Simulation summary

With revTPSS, we obtain for Hf2MoNbO8 (Amm2, orthorhombic) a magnetic moment per atom of 0.08 μB/atom.

Calculations on Mn3NiN (manganese nickel nitride) (P4/mmm, tetragonal) (uniaxial [110] strain of -1%) with DFT (PBEsol) yield a magnetic moment per atom of 0.91 μB/atom.

With DFT (PBE), we obtain for FeGeMn (P63/mmc, hexagonal) a magnetic moment per atom of 0.91 μB/atom.

Calculations on Pt2Fe3 (Immm) with LDA (VWN) yield a magnetic moment per atom of 1.79 μB/atom.

With DFT (PBEsol), we obtain for Cl3RbV (P63/mmc, hexagonal) ((0001)-plane biaxial strain: +0.75%) a magnetic moment per atom of 0.60 μB/atom.

Calculations on L21 AlTiZr2 with rSCAN (remark: not the ground state) yield a magnetic moment per atom of 0.61 μB/atom.

With DFT (PBEsol), we obtain for MgMnSe2 (I41/amd, tetragonal) a magnetic moment per atom of 0.00 μB/atom.

With DFT (PBEsol), we obtain for a sheet of MnGaAlS4 (+3% uniaxial strain in its plane, at right angles to a shortest lattice vector) a magnetic moment per atom of 0.64 μB/atom.

With DFT (PBE), we obtain for a two-dimensional structure of Mn2PS6V a magnetic moment per atom of 1.00 μB/atom.

With DFT (PBE), we obtain for CN2TaTi2 (P3m1, trigonal) a magnetic moment per atom of 0.21 μB/atom.

With rev-vdW-DF2, we obtain for CdI2-type cobalt bromide (ferromagnetic) a magnetic moment per atom of 1.00 μB/atom.

With WC, we obtain for CrNiSe2 (P-3m1, trigonal) (uniaxial [1-100] strain of +1.6%) a magnetic moment per atom of 0.56 μB/atom.